Computed values

ScNbGa2 (space group P4/mmm)
functional: DFT (PBE)
near-Fermi-level density of states (DOS, window half-width ≈ 0.2 eV): 0.677 states/eV per atom
mean Fermi velocity ⟨v_F⟩: 2.905 10⁵ m/s